Simulation summary

- rocksalt MgO, (001) epitaxial film at a biaxial misfit strain of -2%, I4/mmm phase: r2SCAN+rVV10 (remark: not checked against measurements) average length of the bonds to magnesium 2.071 Å, smallest nearest-neighbor distance around Mg 2.052 Å, effective coordination number (ECN) of magnesium 6, max. Mg displacement from ideal site 0.00 Å, max. O displacement from ideal site 0.00 Å
- NaCl-type MgO with 3 Be substituted for Mg per 16 formula units, one SQS realization, zero-stress geometry, s.g. P1: r2SCAN+rVV10 (remark: not checked against measurements) average length of the bonds to magnesium 2.081 Å, smallest nearest-neighbor distance around Mg 1.966 Å, effective coordination number (ECN) of magnesium 5.8, max. Mg displacement from ideal site 0.16 Å, average length of the bonds to beryllium 1.610 Å, smallest nearest-neighbor distance around Be 1.559 Å
- the 180° domain wall on (10-10) in wurtzite MgS, the zigzag inversion boundary IDB*, at +3% biaxial strain across the polar axis: r2SCAN+rVV10 mean bond distance around Mg atoms in the domain interior 2.472 Å, average bond length of Mg at the domain wall 2.473 Å, avg. Mg bond length, DW migration TS 2.512 Å
- NaCl-type MgO with 1 Be substituted for Mg per 16 formula units, pseudomorphic (111) layer on NbN, Cm symmetry: r2SCAN+rVV10 (remark: not checked against measurements) average length of the bonds to magnesium 2.146 Å, smallest nearest-neighbor distance around Mg 2.028 Å, effective coordination number (ECN) of magnesium 5.8, max. Mg displacement from ideal site 0.14 Å, average length of the bonds to beryllium 1.628 Å, smallest nearest-neighbor distance around Be 1.611 Å